Simulation summary

r2SCAN (CP2K, on a learned potential's structure) predicts that a (10-12) grain boundary in Ru with O in hole 1 has a RA of 0.724 fΩ m².
r2SCAN (our DFT code, on a learned potential's structure, transmission mesh ang: 180) predicts that a (10-11) grain boundary in Ru with S in hole 2 has a RA of 0.6989 fΩ m².
LDA (SIESTA, on a learned potential's structure, single-ζ) predicts that a Σ7(123) grain boundary in Cu with S in hole 1 and S in hole 2 has a RA of 1.208 fΩ m².
LDA (SIESTA, on a learned potential's structure, single-ζ) gives the molybdenum Σ5(310) boundary with an interstitial sulfur impurity at site #1 a RA of 1.189 fΩ m².